First-principles data

According to MS-B86bl, Ta3B4 [Immm] has a N(E) within ~0.4 eV of EF of 0.269 states/eV per atom.
According to SevenNet-0 (machine-learned potential), Cd4MgS3Se2 [Cm] has an atomic volume of 27.1 Å3/atom.
At the optB88-vdW level, Hf2TiSe4Te2 [Cm] (remark: doubtful: it includes the strain energy of another functional's geometry) shows a formation enthalpy of -1.15 eV/atom.
According to r2SCAN, PdNi7 [P4/mmm] has a bulk elastic modulus of 212 GPa.